Calculated properties

HSE06 on r²SCAN geometries gives an O atom (bonded to 2 In, 1 Ga and 1 Zn at 1.97 to 2.27 Å) in a-InGaZnO4 model prepared by cooling at 3 K/ps (no defects, quench #1) (remark: such values missed their lab check; a learned potential made the glass) a ¹⁷O quadrupolar coupling constant C_Q of -1.95 MHz.